Simulation summary

We ran r2SCAN on NiCu4Au2 [I4/mmm] and found that its reflectance at a wavelength of 450 nm is 61 %, its reflectance at a wavelength of 550 nm is 63 %, its reflectance at a wavelength of 633 nm is 63 % and its reflectance at a wavelength of 650 nm is 62 %.

We ran r2SCAN on Sr2RuZnN (strontium ruthenium zinc nitride) [P4/mmm, No. 123] and found that its principal EFG component Vzz at the N site is -5.51 ×10²¹ V/m², its EFG asymmetry (N) is 0.00, its unsigned quadrupole coupling constant (QCC) of N is 2.72 MHz and its frequency of the uppermost N NQR line is 2.04 MHz.

When CrMn2Co intermetallic [P4/mmm, No. 123] is calculated with r2SCAN, the atomic volume is 12.6 Å^3/atom.

When CaNi3AlB (calcium nickel aluminum boride) [P6/mmm, No. 191] is calculated with r2SCAN (remark: metallic, and in good metals electrons carry most of the heat), the B/G is 2.06, the P-wave velocity VP is 6.42 km s⁻¹, the S-wave velocity VS is 3.48 km s⁻¹, the average acoustic velocity is 3.89 km s⁻¹, the Debye temperature (ΘD) is 493 K and the amorphous limit of the lattice thermal conductivity is 1.4 W/m·K.